Compound & Space group & Theory & Remark & Formation energy per atom [eV/atom] \\
\hline
MoWN & Pmmn & MS-B86bl & - & -0.07 \\
Ti₆HfAl & No. 187 & rev-vdW-DF2 & - & -0.07 \\
ZnPdP & No. 216 & rMS-RPBEl & - & -0.17 \\
HgCd₄Se₄Te & No. 44 & HSE06 & - & -0.64 \\
ZnInGaTe2S2 & P1 & MACE-MPA-0 (machine-learned potential) & - & -0.52 \\
Ga₄AlSbAs₄ & No. 160 & r²SCAN & - & -0.42 \\
Fr₂KLuI₆ & No. 225 & LDA & - & -1.73 \\
ZrAl2B6 & R-3m & RPA@r²SCAN & - & -0.29 \\
YInSe₃ & No. 156 & r²SCAN+rVV10 & doubtful: it includes the strain energy of another functional's geometry & -1.41 \\
BaLu₂As₂ & No. 139 & r²SCAN & - & -1.14 \\
SrPbF₆ & No. 149 & rev-vdW-DF2 & - & -2.71 \\
La₃YO & No. 221 & WC & - & -1.18 \\
PbSnSeTe & No. 160 & r²SCAN & - & -0.45 \\
Hf₂ZrIn₉ & No. 69 & PET-OMat-S (machine-learned potential) & - & -0.12 \\
ordered Sn₀.₅Si₀.₁₂₅Ge₀.₃₇₅ & No. 160 & HSE06 & - & 0.12 \\
InGa3AlSb5 & Imm2 & PET-OMat-S (machine-learned potential) & - & -0.13 \\
NaScS2 & P-3m1 & PBEsol & - & -1.77 \\
SrPd₄Ag & No. 216 & BLYP & - & -0.43 \\
TiNbMoCu & No. 216 & SevenNet-l3i5 (machine-learned potential) & - & -0.04 \\
Zr8Fe3Ni & P422 & BLYP & doubtful: it includes the strain energy of another functional's geometry & -0.18 \\
LaAl₂In₃Te₆ & No. 8 & vdW-DF3-opt1 & doubtful: it includes the strain energy of another functional's geometry & -0.51 \\
Ba₂InAlO₅ & No. 74 & LAK & doubtful: it includes the strain energy of another functional's geometry & -2.88 \\
ordered Ti₁.₅Hf₀.₅Cu & No. 123 & PBEsol & - & -0.04 \\
CsKAgSb & P21/m & MACE-MPA-0 (machine-learned potential) & - & -0.40 \\